formula, symmetry, case, method, density of states within about 0.2 eV of the Fermi energy [states/eV per atom], average Fermi velocity [10⁵ m/s], strain energy per atom [meV/atom], uniaxial stress (tension positive) [GPa]
PdRhBa2, R3m, "+2.25% [1-100] uniaxial strain, lateral dimensions fixed", DFT-PBEsol, 0.736, 2.451, 4.026, 1.525